[PBEsol on HSE06 geometries] wurtzite GaN, O at the N position next to a vacancy on the Ga sublattice (ON–VGa), charge +1, spin 3/2, about Cs symmetry, nucleus: Ga with 4 N at 1.93 to 1.94 Å, 1.93 Å from the atom with the most spin, mean of 2 alike, the lower in isotropic coupling's size of 2 such (remark: a state with opposed spins is lower; the ground state is unsure; the isotropic part lacks core polarization): isotropic hf interaction constant a of ⁶⁹Ga = -30.8 MHz, axial hyperfine coupling constant b of ⁶⁹Ga (with A∥ = a + 2b) = -0.62 MHz
[PBEsol on HSE06 geometries] β-Ga2O3 [C2/m], Cr at the Ga position (CrGa), charge +1, spin 1, on the Ga site with 6 O at a mean 2.00 Å, about Cs symmetry, nucleus: Ga with 4 O at 1.82 to 1.89 Å, 3.32 Å from the atom with the most spin, mean of 2 alike (remark: the isotropic part lacks core polarization): isotropic hf interaction constant a of ⁶⁹Ga = 24.1 MHz, axial hyperfine coupling constant b of ⁶⁹Ga (with A∥ = a + 2b) = 1.45 MHz